- gaseous AsBr3, name: arsenic tribromide: ωB97M-V//ωB97X-D3(BJ) vertical ionization energy 10.06 eV
- low-density amorphous InGaZnO₄ (4.75 g/cm³), O atom (bonded to 1 Ga and 2 Zn; 2.73 Å from the defect) at interstitial H (charge -1; as H on metal; nearest metals Ga at 1.6 Å, In at 2.3 Å, Zn at 2.7 Å, Ga at 3.0 Å and Ga at 3.0 Å): r2SCAN (remark: such values missed their lab check; a learned potential made the glass; usually not the lowest form at this charge; includes a lasting rearrangement of the glass) oxygen-17 quadrupolar coupling C_Q 4.07 MHz, EFG asymmetry parameter η 0.23
- tetragonal CaBe₂Ge₂ [P4/nmm, No. 129], r2SCAN lattice parameters and atomic positions: HSE06 + Boltzmann transport with a constant relaxation time (remark: the same calculation in r2SCAN missed its lab check on Hall coefficients for a constant mean free path; so anisotropic that a polycrystal's value can lie far from the mean) weak-field ordinary Hall coefficient at 295 K with the magnetic field along the a axis 4.88 ×10⁻¹⁰ m³/C, initial slope dρ_H/dB of the ordinary Hall resistivity at 295 K for B ∥ c (negative if electron-like) 1.16 ×10⁻¹⁰ m³/C, 295 K ordinary Hall coeff. (low field, avg. over directions, − for electrons, + for holes) 3.64 ×10⁻¹⁰ m³/C
- pristine (001) facet of C54-type TiSi₂, surface Ti atom (bonded to 8 Si, and to P of the adsorbate; level with the adsorbate-free surface's top heavy atom) beside intact adsorbed PH3, coverage 0.64 × 10¹⁴ cm⁻²: PBEsol ΔSCF on r2SCAN+rVV10 geometries (remark: its lab check passed, but had no case like this; the thin slab distorts; the surface is metastable, as it has a lower form; at best metastable, as a reacted form is lower) Ti 2p3/2 core-level shift with respect to the substrate line 0.33 eV
- cyclo[CCCHCHCH](ads) on CoSi(100), Co/Si-terminated: rev-vdW-DF2 Bader charge on the adsorbate (net) -1.69 e, adsorption-induced work function change at a coverage of one adsorbate per 1.17 nm² -0.25 eV, largest harmonic frequency of the adsorbed species 3112 cm^-1
- B-Nb₂O₅, H_O, 8f Wyckoff site, 2 Nb neighbours at a mean 1.94 Å, elemental reservoirs: rev-vdW-DF2 with HSE06 band edges (remark: not checked against measurements) formation energy for EF in the middle of the band gap 3.00 eV, ground-state defect charge for EF − EV = Eg/2 1 e
- tetragonal SrAu₂Si₂ [I4/mmm, No. 139], r2SCAN lattice parameters and atomic positions: LAK + Boltzmann transport with a constant mean free path (remark: the same calculation in r2SCAN missed its lab check) single-band carrier concentration at 295 K from the absolute value of the mean RH 34.3 ×10²² cm⁻³, Hall mobility at 295 K normalized to a 1 nm mean free path 0.126 cm²/Vs
- the aqueous cleavage of the Si-Si bond of SiH2(OH)-SiH2CH3 (a cluster model of carbon-doped silicon) by HF, 3 further explicit waters, etchant at 1 mol/L, associative path: ωB97M-V/SMD//B3LYP-D4 (remark: this method missed its lab check) effective activation Gibbs energy at 25 °C (maximum rise above the lowest preceding minimum, reactants included) 103.1 kJ mol⁻¹, common logarithm of the transition-state theory (TST) rate per bond per second in 1 molar etchant at 25 °C -5.3, log k2 (Eyring, per bond, k2 in M⁻¹ s⁻¹, 25 °C, infinite dilution) -5.3
- Co [P63/mmc], free-standing 0.99 nm thick (0001) film, 5 atomic layers, 300 K, current along [1-100]: r2SCAN on rescaled PBEsol geometries (remark: not checked against measurements; a lower magnetic state may have been missed) width-normalised ballistic conductance for a chemical potential shift of -0.2 eV 13.3 G₀/nm, width-normalised ballistic conductance for a chemical potential shift of -0.1 eV 14.6 G₀/nm, width-normalised ballistic conductance for a chemical potential shift of +0.1 eV 14.6 G₀/nm, width-normalised ballistic conductance for a chemical potential shift of +0.2 eV 14.2 G₀/nm
- CH3 adsorbed on Al-terminated θ-CuAl2(001) precovered with 2.2 acac per nm², 1.83 nm² cell, acac: acetylacetonate: RPBE//rev-vdW-DF2 (remark: the same calculation in rev-vdW-DF2 missed its lab check on clean surfaces; the surface itself rearranges; the layer rearranges into a higher form than its reference, and a lower one may exist; the layer has a lower arrangement that the search missed) surface binding energy of the adsorbate, Eb (negative if bound) -1.29 eV
- bulk InF₃ crystal [R-3c], etch reaction InF3(s) + 2 HCOOH(g) → InF(HCOO)2(g) + 2 HF(g): ωB97M-V//r2SCAN+rVV10 (remark: only r2SCAN+rVV10 has a lab check's verdict) ΔE_rxn per atom removed (overall reaction) 2.44 eV
- Co substituting for Al at the Σ5 (210)[001] symmetric tilt grain boundary in L12 Al3Sc, 2.68 solute atoms per nm²: PBEsol + Landauer transport (remark: the same calculation in r2SCAN missed its lab check on pure metals' clean boundaries; may not be converged) RA_doped − RA_clean 1 fΩ m², AR 2.48 fΩ m², mean probability of electron backscattering at the interface 58.9 %, G/A (Landauer) 0.2378 ×10¹⁵ S/m²
- the aqueous cleavage of the Si-Si bond of SiHF2-SiH3 (a cluster model of silicon) by HF, 3 further explicit waters, etchant at 1 mol/L, associative path: ωB97M-V/SMD//B3LYP-D4 (remark: this method missed its lab check) complexation free energy at 25 °C (reactant complex minus separated reactants) 20.3 kJ mol⁻¹, Gibbs free energy of the first transition state (Si-F bond formation and 2 H transfers) relative to the separated reactants at 25 °C 27.5 kJ mol⁻¹, free energy of the adduct intermediate relative to the isolated reactants at 25 °C 10.3 kJ mol⁻¹, Gibbs energy ΔG of the second TS (silicon–silicon bond cleavage and hydrogen transfer) relative to the separate reactants at 25 °C 76.3 kJ mol⁻¹, ΔG(separated reactants → product complex) at 25 °C -102.0 kJ mol⁻¹
- bare α-Al₂O₃ (0001) substrate, Br atom (bonded to Al of the surface) of reacted SiBr4 (split into Br3Si (on Al and O) and Br (on Al)), coverage 0.73 × 10¹⁴ cm⁻²: r2SCAN+rVV10 (remark: other products may be lower) r(Br_ads–Al_surf) 2.30 angstrom, height relative to the topmost heavy atom of the surface before adsorption 2.8 angstrom
- Al₂O₃ on InGaZn₄O₇ (both amorphous), added N atom (bonded to 1 H at 1.00 Å, 1 Ga at 1.88 Å, 1 Al at 1.90 Å and 1 Zn at 1.95 Å; 0.4 Å into the amorphous Al2O3 from the interface) at an O vacancy with added NH (charge 0; at the interface) in a stack: HSE06 (remark: one small model of the interface; includes a wider rearrangement of the stack; atoms move off their sites) q_N (IAO, ground state) -1.06 e
- SiO₂(0001) (α-quartz, 9.7 geminal SiOH/nm²), etch step (*O)2SiCl2 + Cl2(g) → (*O)SiCl3 + *OCl (Cl2 breaking the Si-O back bond), 1.44 nm² supercell: transition-state theory on RPBE//r2SCAN+rVV10 (remark: r2SCAN+rVV10 missed its lab check on barriers; a lower path may exist) log10 of the reaction rate per free site in s⁻¹ from the gas phase at 1 Torr and 25 °C -49.2, log10 of the reaction rate per free site in s⁻¹ from the gas phase at 1 Torr and 250 °C -27.3, log10 of the reaction rate per free site in s⁻¹ from the gas phase at 1 Torr and 600 °C -15.6